{"formula": "Dy12Ge5S28", "sg": "P1", "xc": "r²SCANh", "electronic permittivity": 6.58}
{"formula": "Ru4Rh5", "sg": "R-3m, rhombohedral", "xc": "r2SCAN", "bulk modulus [GPa]": 305}
{"formula": "Ga4Te3", "sg": "Pnnm, orthorhombic", "xc": "AMSET without the carriers' screening of phonons (r²SCAN's bands fitted to HSE06's, with spin-orbit coupling)", "share of polar phonons in the pure crystal's scattering of holes at 600 K [%]": 94, "ratio of the best axis's peak power factor with holes at 600 K by AMSET to the worst axis's at that doping": 6.5, "peak power factor with holes at 600 K by AMSET along the best axis [μW/(cm K²)]": 11.8, "conductivity with 10¹⁹ holes per cm³ at 600 K by AMSET [S/cm]": 116, "mobility with 10¹⁹ holes per cm³ at 600 K by AMSET [cm²/(V s)]": 72}
{"formula": "KEuIrH6", "sg": "F-43m", "xc": "r2SCAN", "density [g/cm³]": 5.71, "energy above competing phases [meV/atom]": -30, "cohesive energy [eV/atom]": 3.30}
{"formula": "Li2P2S6", "sg": "C2/m, monoclinic", "xc": "r²SCAN+rVV10", "magnetic moment [μB per atom]": 0.00}
{"formula": "Ti3W(001) surface", "sg": "P2_1/m, monoclinic", "xc": "r2SCAN", "work function [eV]": 3.24}
{"formula": "YBi3O6", "sg": "Ia-3, cubic", "xc": "r2SCAN", "magnetic moment [μB per atom]": 0.00}
{"formula": "PuTa2Ru3", "sg": "P4/mmm, tetragonal", "xc": "r²SCAN, with independent particles", "film's extinction coefficient k at 193 nm": 2.83, "film's refractive index n at 193 nm": 1.50, "thickness for an optical density of 3 at 193 nm [nm]": 38}
{"formula": "MgCd4O5", "sg": "P3m1, trigonal", "xc": "r2SCAN", "magnetic moment [μB per atom]": 0.00}
{"formula": "LaMg5Ga2(010) surface", "sg": "Immm, orthorhombic", "xc": "r2SCAN", "surface energy [J/m²]": 0.83}
{"formula": "Ag2ZnGeSe2S2(110) surface", "sg": "Pmn2_1, orthorhombic", "xc": "r2SCAN", "surface energy [J/m²]": 0.22}
{"formula": "Zr3AlC", "sg": "Pm-3m, cubic", "xc": "r2SCAN", "bulk modulus [GPa]": 142}
{"formula": "Fe2Zn", "sg": "P-3m1, trigonal", "xc": "r²SCAN+rVV10", "theoretical band gap [eV]": 0.00}
{"formula": "Sc6Zr2N", "sg": "C2/c", "xc": "r2SCAN", "largest atomic moment [μB]": 0.23, "magnetisation [T]": 0.18, "size of the spin polarisation at Fermi level [%]": 6, "lead of parallel spins over the best other order [meV per magnetic atom]": 5}
{"formula": "orthorhombic ZnSnN2", "sg": "Pna21", "xc": "HSE06", "theoretical least direct gap [eV]": 1.36}
{"formula": "Mg2TeSe", "sg": "R3m", "xc": "r²SCAN+rVV10 with independent particles and HSE06's gap, at long wavelengths", "long-wave birefringence by independent particles": 0.007, "long-wave refractive index by independent particles": 2.20}